Computed values

With HSE06, we obtain for Cs2RbBe2TaO6 (P-3m1) a V/N of 16 Å^3/atom.